According to r2SCAN meta-GGA, a F interstitial defect (F_{i}) in ferroelectric Ta2Bi2SrO9 (remark: the guest may have taken a host atom's site; this charge state isn't settled) has a shortest F–Ta separation, defect charge +5 of 2.01 Å.